LaP7 (P21/c): calculated and measured properties

Density: expt.: 3.67 g/cm³ (single crystal, X-ray diffraction) | calculated: r2SCAN 3.57 g/cm³; r2SCAN+rVV10 3.63 g/cm³; HSE06 3.64 g/cm³